Computed values

With DFT-r2SCAN, we obtain for monoclinic Mg<sub>2</sub>Ni<sub>2</sub>Sn in C2/c an avg. Bader vol. (Mg) of 6.3 Å^3, an avg. Bader vol. (Ni) of 21.5 Å^3 and an avg. Bader vol. (Sn) of 27.3 Å^3.
Calculations on hexagonal BaAu<sub>2</sub>Al in P6<sub>3</sub>/mmc with DFT-r2SCAN yield a Ba 5p orbital occupancy per atom of 6.0, a centroid of the occupied Ba 5p PDOS (E<sub>F</sub> = 0) of -14.01 eV, an Au 5d orbital occupancy per atom of 9.7, a centroid of the occupied Au 5d PDOS (E<sub>F</sub> = 0) of -4.96 eV, an Al 3p orbital occupancy per atom of 2.7 and a centroid of the occupied Al 3p PDOS (E<sub>F</sub> = 0) of -3.00 eV.
Calculations on orthorhombic La<sub>2</sub>ZnIn<sub>3</sub> in Fmmm with DFT-r2SCAN yield a real part of the dielectric constant at a wavelength of 633 nm of -3.5 and a dielectric loss factor ε″ at 633 nm wavelength of 18.
Calculations on tetragonal ScRu<sub>2</sub>Ga in P4/mmm with DFT-r2SCAN yield a reflectance at 450 nm of 43 %, a reflectance at 550 nm of 42 %, a reflectance at 633 nm of 47 % and a reflectance at 650 nm of 49 %.
Calculations on triclinic BaAg<sub>2</sub>TiSe<sub>3</sub>S in P1 with r2SCAN+rVV10 shifted to the HSE06 gap yield a calculated absorption onset relative to the band gap of 0.02 eV, an energy at which direct absorption first reaches 10 per micrometre of 2.26 eV, a direct optical absorption coefficient α at λ = 589 nm of 5.9 per μm and an ideal solar conversion efficiency of a 0.5 micron thick PV cell without phonon-assisted absorption of 32.1 %.
Calculations on Ba4Bi2N in I4/mmm with r2SCAN+rVV10 yield a zz component of the Bi electric-field-gradient tensor in its principal axis system of -10.2 ×10²¹ V/m², a (V<sub>xx</sub> − V<sub>yy</sub>)/V<sub>zz</sub> at the Bi site of 0.00, a Bi quadrupolar coupling constant C<sub>Q</sub> (absolute value) of 105 MHz, a highest NQR transition frequency for Bi of 17.4 MHz, a zz component of the N electric-field-gradient tensor in its principal axis system of -0.51 ×10²¹ V/m² and a (V<sub>xx</sub> − V<sub>yy</sub>)/V<sub>zz</sub> at the N site of 0.00.
Calculations on tetragonal Cu<sub>5</sub>InGe in P4/mmm with DFT-r2SCAN yield a Ge 4s orbital occupancy per atom of 1.5, a centroid of the occupied Ge 4s PDOS (E<sub>F</sub> = 0) of -9.45 eV, a Ge 4p orbital occupancy per atom of 3.6 and a centroid of the occupied Ge 4p PDOS (E<sub>F</sub> = 0) of -3.90 eV.
Calculations on C12H28N6NiS2 in P-1 with DFT-HSE06 yield a calculated E<sub>g</sub>^dir of 4.86 eV.
Calculations on SrCuSn4 in P21/m with DFT-r2SCAN yield a calculated energy gap including spin-orbit interaction of 0.00 eV.
Calculations on NiPt3Ag2 in P-3m1 with DFT-r2SCAN yield a bulk modulus K of 188 GPa.
With r2SCAN+rVV10, we obtain for monoclinic CaIn<sub>2</sub>I<sub>2</sub>Br<sub>2</sub> in C2/m a VB1–VB2 splitting of 0.42 eV.
With DFT-r2SCAN, we obtain for tetragonal CrCo<sub>2</sub>ZnN in P4/mmm a μ<sub>0M</sub> of 0.88 T and a Fermi-level spin polarization of 29 %.
With DFT-r2SCAN, we obtain for hexagonal HfZr<sub>2</sub>Zn<sub>6</sub> in P6/mmm an average Bader charge of Hf of 1.38 e, an average Bader charge of Zr of 1.37 e and an average Bader charge of Zn of -0.69 e.
Calculations on orthorhombic ordered PdSn<sub>0.5</sub>Ge<sub>0.5</sub> in Pmn2<sub>1</sub> with DFT-r2SCAN yield an avg. Bader vol. (Pd) of 18.1 Å^3, an avg. Bader vol. (Sn) of 19.1 Å^3 and an avg. Bader vol. (Ge) of 15.8 Å^3.
Calculations on the 119Sn Mössbauer spectrum of tetragonal YInSn<sub>2</sub> in P4/mmm with DFT-r2SCAN yield an isomer shift (IS) at the Sn site relative to CaSnO<sub>3</sub> or SnO<sub>2</sub> of 2.42 mm/s, a Sn quadrupole splitting of -1.47 mm/s, a zz component of the Sn electric-field-gradient tensor in its principal axis system of 17.5 ×10²¹ V/m² and a (V<sub>xx</sub> − V<sub>yy</sub>)/V<sub>zz</sub> at the Sn site of 0.32.
Calculations on monoclinic KGeBS<sub>4</sub> in P2<sub>1</sub> with DFT-r2SCAN yield an average volume per atom of 24 Å3/atom.
Calculations on monoclinic Ba<sub>6</sub>Te<sub>3</sub>SeBr<sub>2</sub> in C2/m with r2SCAN+rVV10 yield an avg. Bader vol. (Ba) of 30.3 Å^3, an avg. Bader vol. (Te) of 53.4 Å^3, an avg. Bader vol. (Se) of 44.7 Å^3 and an avg. Bader vol. (Br) of 41.4 Å^3.
With DFT-r2SCAN, we obtain for tetragonal Hf<sub>2</sub>CoNi in P4/mmm an unsigned on-site spin magnetic moment (Co, w/ SOC) of 1.49 μB.
With DFT-r2SCAN, we obtain for tetragonal Hf<sub>2</sub>CrB<sub>2</sub> in P4/mbm a D(E<sub>F</sub>) of 0.40 per eV per atom.
With r2SCAN+rVV10, we obtain for LaYTeS in R3m a reflectance at 450 nm of 20 %, a reflectance at 550 nm of 25 %, a reflectance at 633 nm of 52 % and a reflectance at 650 nm of 57 %.
Calculations on monoclinic Ag<sub>3</sub>Sb<sub>4</sub>S<sub>8</sub> in C2/m with DFT-r2SCAN yield a nearest-neighbour bond length d(Ag–S) of 2.67 Å and a nearest-neighbour bond length d(Sb–S) of 2.69 Å.
Calculations on monoclinic CuZn in C2/m with DFT-r2SCAN yield a product of resistivity and electron mean free path along the least favourable axis of 8.14 ×10⁻¹⁶ Ω m².
Calculations on Tm(SeO3)F in P21/c with DFT-r2SCAN yield a density-of-states mass of conduction electrons of 2.9 m₀, an effective density of states at the conduction band edge at 300 K of 1.2e+20 cm^-3, an energy difference between the first and second conduction bands of 0.00 eV, a m<sub>h</sub> of 3.2 m₀, a DOS effective mass m*<sub>DOS</sub> (holes) of 7.5 m₀ and a N<sub>V</sub> (300 K) of 5.1e+20 cm^-3.
Calculations on orthorhombic YZrRh in Pnma with DFT-r2SCAN yield a zz component of the Rh electric-field-gradient tensor in its principal axis system of 12.4 ×10²¹ V/m² and a (V<sub>xx</sub> − V<sub>yy</sub>)/V<sub>zz</sub> at the Rh site of 0.42.
With DFT-r2SCAN, we obtain for rhombohedral MgAl<sub>3</sub>Ge<sub>3</sub> in R-3 an average Bader charge of Mg of 1.61 e, an average Bader charge of Al of 1.71 e and an average Bader charge of Ge of -2.24 e.
With r2SCAN + spin-orbit coupling, we obtain for K2NaLaF6 in P21/c a magnitude of the valence-band spin splitting of 0.00 meV, a spin-splitting coefficient α<sub>VB</sub> of 0.00 eV Å, a conduction-band spin splitting of 0.00 meV and a conduction-band spin-splitting coefficient α of 0.00 eV Å.
With r2SCAN+rVV10, we obtain for C36H42O2 in P-1 an electron band mass of 2.80 m₀.
With DFT-r2SCAN, we obtain for SrLa2GeN4 in Cmcm a density-of-states mass of conduction electrons of 0.78 m₀, an effective density of states at the conduction band edge at 300 K of 1.7e+19 cm^-3, an energy difference between the first and second conduction bands of 0.09 eV, a m<sub>h</sub> of 2.3 m₀, a DOS effective mass m*<sub>DOS</sub> (holes) of 3.4 m₀ and a N<sub>V</sub> (300 K) of 1.6e+20 cm^-3.
Calculations on rhombohedral Sc<sub>8</sub>ZrN<sub>6</sub> in R-3 with DFT-r2SCAN yield a reflectance at 450 nm of 35 %, a reflectance at 550 nm of 44 %, a reflectance at 633 nm of 51 % and a reflectance at 650 nm of 52 %.
Calculations on Ag2CrV2Te6 in C2/m with r2SCAN+rVV10 yield a Cr atomic magnetic moment μ(Cr) of 3.20 μB and a V atomic magnetic moment μ(V) of 2.01 μB.
Calculations on tetragonal ordered Y<sub>2</sub>Ge<sub>0.5</sub>Si<sub>0.5</sub>S in I-4m2 with DFT-r2SCAN yield a product of resistivity and electron mean free path along the least favourable axis of 66.9 ×10⁻¹⁶ Ω m².
Calculations on melilite-type Sr<sub>2</sub>MgSi<sub>2</sub>O<sub>7</sub> with DFT-r2SCAN yield an electron band mass of 0.47 m₀.